crystal & symmetry & case & theory & remark & result \\
\hline
CrSbS3 & P21/m & - & r²SCAN+rVV10 & - & nearest atom-pair distance across the interlayer gap 3.71 Å \\
c-In2O3 & - & complex of Mo incorporated on the In sublattice and F at an interstitial site & DFT-HSE06 & Mo_In–F_i(+2) is lower with its parts further apart; F_i can rearrange into a lower defect & binding energy E_b (isolated defects minus complex) for Mo_In^{3+} + F_i^{-} -> (Mo_In–F_i)^{2+} 1.18 eV \\